Calculated properties

Fe2ZnSi (P4/mmm), ε = +4.5% along [001], all other strain components zero / PBEsol+SOC / calculated energy gap: 0.00 eV
Cs2PbHfSe4 (P2/m) / SCAN+rVV10 / calculated energy gap: 0.79 eV
GaAlBP3 (Imm2) / DSH / calculated energy gap: 1.57 eV
Hf4FeZn3 (P4/mmm), spin polarisation off / DFT (r2SCAN) / calculated energy gap: 0.00 eV